## CdClI$_{2}$Mg$_{2}$P (P4/mmm, tetragonal)
PET-OMat-S (machine-learned potential) results
ΔE$_{mix}$ vs. P4/mmm Mg$_{2}$CdPCl$_{3}$ and P4/mmm Mg$_{2}$CdPI$_{3}$: 51.78 meV per atom